First-principles data

The (10-10) surface of hexagonal YbAgSi (space group P-62m, #189) (terminated by a half-occupied layer of Ag, with Si beneath and, on the other side, terminated by a half-occupied layer of Ag, with YbAgSi beneath) was studied in r2SCAN meta-GGA, where its surface energy averaged over both terminations equals 1.30 J/m² and its average isotropic surface stress (positive = tensile) equals 0.4 N/m. The (101) surface of zavaritskite (BiOF) (Bi-terminated, with O beneath, from the bulk band edges) was studied in r2SCAN meta-GGA, where its ionization energy equals 5.53 eV. A Bi antisite on the Sr site (Bi_Sr) in Aurivillius-phase SrBi2Ta2O9 (space group Cmc21, #36) (in the growth that favours it most) was studied in r²SCAN with HSE06 band edges (remark: further charges may be stable), where its formation energy ΔE_f with the Fermi level at the center of the bandgap equals -0.65 eV. The (101) surface of tetragonal YbAu2Si2 (space group I4/mmm, #139) (Yb-terminated, with Au beneath and, on the other side, Au-terminated, with Si beneath) was studied in r2SCAN meta-GGA, where its surface energy averaged over both terminations equals 1.10 J/m² and its average isotropic surface stress (positive = tensile) equals 0.9 N/m.